First-principles data

α-alane (aluminium hydride), ε = +2% along [0001], all other strain components zero | DFT-LDA | lowest optical phonon at the zone centre (negative if imaginary): 266.9 cm⁻¹
TiHfSr2O6 (Pmm2) | SevenNet-l3i5 (machine-learned potential) | lowest optical phonon at the zone centre (negative if imaginary): -153.2 cm⁻¹
MoSiC2 (P3m1), (10-10)-plane biaxial strain: +3%, cell clamped out of plane | r²SCAN | lowest optical phonon at the zone centre (negative if imaginary): 169.4 cm⁻¹
PdAgCuSb (P3m1) | GGA-PBEsol | lowest optical phonon at the zone centre (negative if imaginary): 68.15 cm⁻¹
lithium bismuthate (LiBiO3) (C2/m) | GGA-PBEsol | lowest optical phonon at the zone centre (negative if imaginary): 79.00 cm⁻¹
GdCuGa2 (Cmmm) | PET-OMat-S (machine-learned potential) | lowest optical phonon at the zone centre (negative if imaginary): 63.99 cm⁻¹
tantalum monoarsenide (TaAs) (I41md), (001)-plane biaxial strain: -2.25%, cell clamped out of plane | SevenNet-0+D3(BJ) (machine-learned potential) | lowest optical phonon at the zone centre (negative if imaginary): 89.09 cm⁻¹
Hg2AsBr (R-3m) | MACE-MPA-0 (machine-learned potential) | lowest optical phonon at the zone centre (negative if imaginary): -46.05 cm⁻¹
lead sulphide (PbS), ultrathin sheet | PET-MAD-S 1.6 (machine-learned potential) | lowest optical phonon at the zone centre (negative if imaginary): 28.91 cm⁻¹
indium trifluoride (InF3) (Pm-3m) | MACE-MPA-0+D3(BJ) (machine-learned potential) | lowest optical phonon at the zone centre (negative if imaginary): 111.7 cm⁻¹
CdCo6Ge6 (P6/mmm) | GGA-PBE | lowest optical phonon at the zone centre (negative if imaginary): -107.9 cm⁻¹
SnHfSr2O6 (I4/m) | SevenNet-l3i5 (machine-learned potential) | lowest optical phonon at the zone centre (negative if imaginary): -85.43 cm⁻¹
HfSi5N8 (I-4) | PET-OMat-S+D3(BJ) (machine-learned potential) | lowest optical phonon at the zone centre (negative if imaginary): 68.38 cm⁻¹
InGa2Al2Sb5 (R3m) | PET-MAD-S 1.6 (machine-learned potential) | lowest optical phonon at the zone centre (negative if imaginary): 30.34 cm⁻¹
Ag3Mg (P63/mmc), same cell size and shape as MgCd3 | GGA-PBE | lowest optical phonon at the zone centre (negative if imaginary): 43.48 cm⁻¹
dimagnesium stannide (Mg2Sn) (Fm-3m), same cell size and shape as Mg2Pb | PET-OMat-S (machine-learned potential) | lowest optical phonon at the zone centre (negative if imaginary): 160.1 cm⁻¹
Ir2PdPtSi4 (Pm) | PET-OMat-S (machine-learned potential) | lowest optical phonon at the zone centre (negative if imaginary): 65.32 cm⁻¹
SnHgN2 (R3m) | PET-MAD-S 1.6 (machine-learned potential) | lowest optical phonon at the zone centre (negative if imaginary): 48.43 cm⁻¹
TiZrSn2O4S2 (I4mm) | DFT-LDA | lowest optical phonon at the zone centre (negative if imaginary): 66.48 cm⁻¹
Pt2Al3 (P-3m1), -2.4% biaxial strain in the (0001) plane, other dimensions held | MEAM (force field) | lowest optical phonon at the zone centre (negative if imaginary): 145.9 cm⁻¹
Al3SbP2As2 (Fmm2) | GGA-PBE | lowest optical phonon at the zone centre (negative if imaginary): 50.36 cm⁻¹
RuPtGeSi (P4mm) | PET-OMat-S (machine-learned potential) | lowest optical phonon at the zone centre (negative if imaginary): 96.21 cm⁻¹
lead titanium oxide (PbTiO3) (Amm2), ε_biax = +1.5% in the (001) plane | SevenNet-l3i5 (machine-learned potential) | lowest optical phonon at the zone centre (negative if imaginary): 39.09 cm⁻¹
InCuF4 (C2/m) | PBE+D3(BJ) (remark: doubtful) | lowest optical phonon at the zone centre (negative if imaginary): -71.83 cm⁻¹